compound	system	theory	remark	energy relative to the rutile phase [meV per formula unit]
Te-substituted anatase TiO$_{2}$ (3 Te on Ti sites per 8 formula units)	1 SQS cell, stress = 0	HSE06 on r²SCAN+rVV10 geometries	the same calculation in r2SCAN+rVV10 missed its lab check; the anatase cell is partly reconstructed; these methods wrongly put other TiO2 phases below rutile	-74.4
α-PbO2-type TiO2 with 4 Al for Ti and 2 O vacancies in 16 formula units	lowest arrangement found, stress-free	r²SCAN+rVV10	this method missed its lab check; these methods wrongly put other TiO2 phases below rutile; the α-PbO2-type cell's phonons weren't tested	33.7
anatase-type TiO$_{2}$ containing 2 interstitial H and 2 Ti-site Y for every 8 formula units	most stable arrangement identified, cell fully relaxed at 0 GPa	GGA-PBEsol	the same calculation in r2SCAN+rVV10 missed its lab check; the anatase cell is partly reconstructed; these methods wrongly put other TiO2 phases below rutile	-83.3
anatase TiO2 with 2 B for Ti and 1 O vacancy in 16 formula units	lowest arrangement found, stress-free	r²SCAN+rVV10	this method missed its lab check; these methods wrongly put other TiO2 phases below rutile	39.1
α-PbO$_{2}$-type (TiO$_{2}$)_8 cell with Pb occupying 1 and Ta occupying 2 of the Ti positions	most stable arrangement identified, cell fully relaxed at 0 GPa	GGA-PBEsol	the same calculation in r2SCAN+rVV10 missed its lab check; the α-PbO2-type cell is partly reconstructed; these methods wrongly put other TiO2 phases below rutile; the α-PbO2-type cell's phonons weren't tested	-76.7
In-substituted anatase TiO$_{2}$ with 2 In on the Ti sublattice and 1 vacancy on the O sublattice per 12 f.u.	most stable arrangement identified, cell fully relaxed at 0 GPa	HSE06 on r²SCAN+rVV10 geometries	the same calculation in r2SCAN+rVV10 missed its lab check; the rutile cell can't hold a distortion that may lower it; these methods wrongly put other TiO2 phases below rutile	-69.4
brookite TiO2 with 1 Ce for Ti in 8 formula units	stress-free	HSE06 on r²SCAN+rVV10 geometries	the same calculation in r2SCAN+rVV10 missed its lab check; these methods wrongly put other TiO2 phases below rutile; the brookite cell's phonons weren't tested	-67.6
anatase-type TiO$_{2}$ containing 1 interstitial Li and 1 Ti-site Ga for every 8 formula units	most stable arrangement identified, cell fully relaxed at 0 GPa	GGA-PBEsol	the same calculation in r2SCAN+rVV10 missed its lab check; these methods wrongly put other TiO2 phases below rutile	-83.4
anatase-type TiO$_{2}$ containing 1 interstitial H and 1 Ti-site Al for every 8 formula units	most stable arrangement identified, cell fully relaxed at 0 GPa	LDA	the same calculation in r2SCAN+rVV10 missed its lab check; these methods wrongly put other TiO2 phases below rutile	-3.0
α-PbO2-type TiO2 with 1 Sb for Ti and 1 N for O in 8 formula units	lowest arrangement found, stress-free	HSE06 on r²SCAN+rVV10 geometries	the same calculation in r2SCAN+rVV10 missed its lab check; these methods wrongly put other TiO2 phases below rutile; the α-PbO2-type cell's phonons weren't tested	4.4
α-PbO$_{2}$-type TiO$_{2}$ with 2 Te substituted for Ti per 8 formula units	1 SQS cell, stress = 0	LDA	the same calculation in r2SCAN+rVV10 missed its lab check; these methods wrongly put other TiO2 phases below rutile; the α-PbO2-type cell's phonons weren't tested	-47.2
α-PbO$_{2}$-type TiO$_{2}$ co-doped with 2 Al on Ti sites and 2 Cl on O sites in 8 formula units	most stable arrangement identified, cell fully relaxed at 0 GPa	GGA-PBEsol	the same calculation in r2SCAN+rVV10 missed its lab check; the α-PbO2-type cell is partly reconstructed; these methods wrongly put other TiO2 phases below rutile; the α-PbO2-type cell's phonons weren't tested	-2.9